Simulation summary

K2CuVS4 in Fddd | DFT-r2SCAN | theoretical band gap 1.07 eV
BaMg$_2$Ge$_2$ in I4/mmm | DFT-HSE06 | theoretical band gap 0.00 eV
Ba$_2$SrCl$_6$ in P$\bar{6}$2m | DFT-HSE06 | theoretical band gap 5.66 eV
LiCaH$_3$ in R$\bar{3}$c | DD-RSH-CAM | theoretical band gap 4.32 eV
NaNbS$_2$ in P6$_3$/mmc | DFT-HSE06 | theoretical band gap 1.10 eV
Li$_5$CuSe$_3$ in Imm2 | DD-RSH-CAM with spin-orbit coupling | theoretical band gap 4.02 eV
LaYAl$_2$O$_6$ in Imm2 | DFT-HSE06 | theoretical band gap 5.76 eV
rhombohedral CsZn₃ScSe₅ in R3m, No. 160 | DFT-r2SCAN | theoretical band gap 1.75 eV